Calculated properties

Task: estimate the DD-PBE0 on HSE06 geometries result for vanadium (V, which isn't a vacancy) on In's site in bixbyite In2O3 (Ia-3) (charge +1, spin 1/2, on the In site with 6 O at a mean 2.19 Å, about C2 symmetry, nucleus: V with 6 O at 1.88 to 2.19 Å, part of the defect and with the most spin) (remark: not checked against measurements).
Answer: quadrupole coupling constant e²qQ/h for ⁵¹V -5.20 MHz

Task: estimate the HSE06//r²SCAN+rVV10 result for the removal of one surface atom as CO(g) on diamond(111), with one H on each top C atom, after adsorbing 1.1 O per nm² (0.88 nm² supercell) (remark: not checked against measurements; an upper bound).
Answer: E_rem, lowest value among the sites found, any ligands sourced from the surface 4.96 eV

Task: estimate the HSE06 ΔSCF on r²SCAN+rVV10 geometries result for a surface O atom (bonded to 2 Hf, and to Si of the adsorbate; level with the adsorbate-free surface's top heavy atom) beside reacted SiH3(NiPr2) (split into C6H16NSi (on Hf and O) and H (on Hf)) on bare monoclinic HfO2(001) (coverage 0.95 per nm²) (remark: its lab check passed, but had no case like this; the surface is metastable, as it has a lower form; other products may be lower).
Answer: O 1s core ionization energy (relative to the vacuum level of the surface with no adsorbate, calibrated using one experimental peak) 537.13 eV and O 1s CLS relative to the substrate component 1.09 eV

Task: estimate the r²SCAN ΔSCF result for a Zn atom (neighbours O at 1.91, 1.95, 1.97 and 2.12 Å; nearest metal Zn at 2.82 Å) in amorphous indium gallium zinc oxide with an atomic ratio of In:Ga:Zn = 1:3:2 (defect-free, melt-quenched sample 6) (remark: not checked against measurements; a learned potential made the glass).
Answer: ΔEB(Zn 2p) with respect to the pristine-film Zn average 0.20 eV

Task: estimate the rev-vdW-DF2 result for the reaction Mo((CH3)3CN)2(N(CH3)2)2* → Mo((CH3)3CN)2(CH3NCH2)(N(CH3)2)* + H* on Si-terminated tetragonal MoSi2(112) precovered with 4.8 CH3 per nm² (supercell area of 1.65 nm²) (remark: the barrier may be too high, as the path starts above the reactants' lowest state; the surface itself rearranges; the layer rearranges into a higher form than its reference, and a lower one may exist).
Answer: C–H distance in the transition state, breaking bond 2.29 angstrom, magnitude of the TS imaginary frequency with the slab atoms held fixed 95 cm⁻¹, net Bader charge of the adsorbate at the transition state -0.09 e and zero-point energy correction to the forward activation energy -0.09 eV

Task: estimate the PBE0-D3(BJ)//ωB97X-D3(BJ) result for the gas-phase protolysis MoO(OH)Cl3 + H2O → MoO(OH)2Cl2 + HCl (remark: the same calculation in ωB97M-V missed its lab check on transition metals' reaction enthalpies).
Answer: enthalpy of reaction at 298 K -0.9 kJ mol⁻¹

Q: What does RPBE + harmonic transition-state theory on rescaled r²SCAN geometries and vibrations give for S(i) diffusion in purple gold (Fm-3m, cubic) (host Au pushed off its site and replaced by S in the relaxed initial state) (remark: not checked against measurements; the lowest interstitial has a host atom off its site, which may take a high barrier to reach; in the undisturbed crystal it would dissolve less, bind to vacancies more strongly and perhaps move faster; most of the impurity would be trapped at vacancies, so a measured diffusivity would be lower)?
A: The log10 of the diffusion coefficient in m²/s at 100 °C is -13.7, the log10 of the diffusion coefficient in m²/s at 400 °C is -10.2, the log10 of the diffusion coefficient in m²/s at 800 °C is -8.6, the diffusion activation energy Q (from the slope of the Arrhenius plot at 400 °C) is 0.58 eV and the base-10 logarithm of the Arrhenius prefactor for diffusion in m²/s at 400 °C is -5.8.

Q: What does r2SCAN give for a Ga atom (with a share of the trapped electrons; neighbours O at 1.87, 1.91 and 1.92 Å; nearest metal Zn at 2.49 Å; 1.89 Å from the defect) at an O vacancy holding one H (charge -1; as H on metal; the missing O was bonded to 1 Ga and 2 Zn; nearest metals Zn at 1.2 Å, Zn at 1.8 Å, Ga at 1.9 Å, Zn at 3.3 Å and Ga at 3.8 Å) in low-density a-InGaZnO4 (ρ = 5.53 g/cm³) (remark: a learned potential made the glass; it may ionize in a larger cell; metals trap two of the electrons, and in HSE06 such forms are almost never as stable as charge +1)?
A: The additional s electron count in the atom's sphere compared with its defect-free value is 0.13.

Q: What does PBEsol on HSE06 geometries give for Al on Hf's site next to Al on Hf's site in HfZrO4 (Pc) (polar orthorhombic phase, Hf and Zr in alternate (001) planes, charge -1, spin 1/2, about C1 symmetry, nucleus: Al with 5 O at 1.86 to 2.21 Å, part of the defect, 2.75 Å from the atom with the most spin) (remark: this charge is never the stable one; the isotropic part lacks core polarization)?
A: The isotropic component of the aluminum-27 hyperfine interaction is -4.00 MHz and the ²⁷Al anisotropic hyperfine constant b (A∥ = a + 2b) is 0.49 MHz.

Task: estimate the PBEsol result for the band of the O-H stretch of weakly hydrogen-bonded OH bonded to Si (the higher in wavenumber of 2 such; 3 modes per cell) at the reacting site before the step O-H* + SiPh(OMe)3 → O-SiPh(OMe)2* + MeOH on Q³ α-cristobalite SiO2(101) surface (4.9 SiOH nm⁻²) (1.6 nm² surface cell).
Answer: d_avg of the bonds involved in the stretching mode 0.979 angstrom

Q: What does HSE06 give for oxygen-vacancy–fluorine complex near the interface of an amorphous Al2O3 film on amorphous SiO2 (z = 2.6 Å into amorphous Al2O3, with z = 0 at interface 1) (remark: one site in one model; includes a wider rearrangement of the stack; not checked against measurements)?
A: The fluorine binding energy (positive when bound, relative to the free atom) for a charge-conserving reaction at q = -1 is 7.20 eV and the Eb(F) at EF = EC of a-Al2O3 (vs. free F atom, Eb > 0 means bound) is 6.65 eV.

Q: What does r²SCAN+rVV10//rev-vdW-DF2 give for the reaction Si3H8* → SiH3SiH2SiH2* + H* on Si-terminated NiSi2(111) precovered with 15.6 Ni per nm² (1.15 nm² cell) (remark: not checked against measurements; an adsorbate has partly split; it may split as it lands; an adsorbed state may be short-lived)?
A: The surface reaction energy ΔE, each adsorbate in its own cell is -0.68 eV.

Task: estimate the r2SCAN result for the complex formed by a Ti dopant on a Si site and a Mg dopant on a Si site (Ti(Si)–Mg(Si)) in 4H-silicon carbide (P6_3mc, hexagonal) (4H polytype, charge 0, C1 symmetry, local vibrational mode: the 4th highest of 4, mostly of atoms other than the defect's Mg, in a phonon gap) (remark: its lab check passed, but had no case like this; the ground state's spin is unsure).
Answer: harmonic wavenumber 651 cm⁻¹ and vibrational frequency in the harmonic approximation with magnesium-26 rather than magnesium-24 in the defect center 651 cm⁻¹

Task: estimate the harmonic transition-state theory on optB88-vdW//rev-vdW-DF2 result for the reaction Hf(HF)NF3* → HfNF3* + HF* on Hf/N-terminated HfN(100) (remark: the same calculation in rev-vdW-DF2 missed its lab check on barriers; freeing the products takes more than this barrier; a reactant or product has no intact minimum).
Answer: log10 of the forward rate coefficient in s⁻¹ at 200 °C 7.9, log10 of the forward rate coefficient in s⁻¹ at 300 °C 8.8 and log10 of the forward rate coefficient in s⁻¹ at 400 °C 9.4

Task: estimate the r²SCAN+rVV10//rev-vdW-DF2 result for CH3C(O)CHCCH2 adsorbed on a PtSi(011) slab (axes b < a < c), Si-terminated and precovered with 15.8 Si per nm² (supercell area of 1.58 nm²) (remark: the same calculation in rev-vdW-DF2 missed its lab check on clean surfaces; the surface itself rearranges; the search may have missed a lower arrangement of the layer).
Answer: adsorption energy, with more negative values meaning stronger binding -3.40 eV and change in E_ads with respect to the pristine surface (positive = less strongly bound) 0.38 eV

Task: estimate the r²SCAN on r²SCAN+rVV10 geometries result for a Ti atom (bonded to 4 N, and to 2 O of the surface) of intact adsorbed Ti(NMe2)4 on clean (-111)-oriented monoclinic ZrO2 surface (surface coverage 0.75 nm⁻²).
Answer: Bader effective charge of titanium in the ground state 2.14 e, Bader charge on Ti in the core-hole state, including the charge of the hole 1.88 e and gain in QTAIM electron population of the adsorbate due to the core hole (exaggerates the charge transfer) 0.34

Q: What does HSE06 give for a V_N–H complex near the Al2O3/GaN(0001) interface (interface 2 (Al2O3 on N-polar GaN(000-1)), 0.9 Å into the GaN) (remark: one site in one model; includes a wider rearrangement of the stack; not checked against measurements)?
A: The hydrogen binding energy (positive when bound, relative to the free atom) for a charge-conserving reaction at q = +1 is 0.92 eV and the BE w.r.t. free H atom (positive = bound, EF at GaN CB edge) is 1.75 eV.

Task: estimate the RPBE on r²SCAN geometries result for vacancy-mediated migration of Ta in zirconium monocarbide (Fm-3m, cubic) (at a Zr lattice site with a paired Zr vacancy, rich limits bounded by the pure elements or by spontaneously forming vacancies, no competing compounds included) (remark: the same calculation in r2SCAN missed its lab check; a lower path may be missing; diffusion in real samples may be far faster).
Answer: Q with thermal equilibrium vacancies (Zr-rich limit) 11.59 eV and Q with thermal equilibrium vacancies (C-rich limit) 10.71 eV

Task: estimate the HSE06 on r²SCAN+rVV10 geometries result for N-substituted m-phase ZrO2 (P21/c) with an anion-site N fraction of 3.12% and a compensating O-vacancy fraction of 1.56% (pseudomorphic to the polar phase's (111) plane biaxially strained by +2%, adopting its own minimum-energy orientation, Zr32O61N2 cell) (remark: not checked against measurements).
Answer: calculated bandgap (counting any defect levels) 4.60 eV

Task: estimate the LDA result for an anatase cell of 16 TiO2 units with 1 In and 1 Sb occupying Ti positions (most favorable arrangement found, no external stress) (remark: the same calculation in r2SCAN+rVV10 missed its lab check; the rutile cell can't hold a distortion that may lower it; these methods wrongly put other TiO2 phases below rutile).
Answer: energy relative to rutile 4.4 meV per formula unit

Task: estimate the B2GP-PLYP-D3(BJ)//ωB97X-D3(BJ) result for the gas-phase dissociative electron attachment e⁻ + AsMe2(tBu) → AsMe(tBu)⁻ + CH3 (remark: not checked against measurements).
Answer: 0 K thermochemical threshold energy 1.89 eV

Task: estimate the r²SCAN+rVV10 result for (001) cleavage of stannous oxide (P4/nmm, tetragonal) (PbO-type (litharge) structure, cleavage plane between layers 2.48 Å apart, Sn outermost on each side) (remark: not checked against measurements).
Answer: work of cleavage into two relaxed (1×1) surfaces 0.517 J/m^2, unrelaxed work of separation (both surfaces combined) 0.521 J/m^2, σ_max of the rigid traction–separation curve 2.13 GPa and separation δ at maximum traction 0.8 angstrom

Task: estimate the PBEsol on r²SCAN geometries result for the recoil ejection of F from the surface of H-terminated Si(100)-(2×1) (one H per dimer atom) after addition of 3.4 HF per nm² (T = 0 K, cell area A = 1.18 nm², outward recoil ⊥ surface, outermost F bound to 1 surface Si) (remark: the same calculation in r2SCAN missed its lab check on differences between elements' cohesive energies).
Answer: energy cost of removing a neutral fluorine atom with all atomic positions fixed 7.03 eV

Task: estimate the rev-vdW-DF2 result for the reaction Al(CH3)3I* + Cu* → Al(CH3)2I* + Cu(CH3)* on Cu(111) (remark: this method missed its lab check; an adsorbate has partly split; the path may rise further; only an estimate, as no saddle converged).
Answer: transition-state energy relative to the separately adsorbed reactants 0.39 eV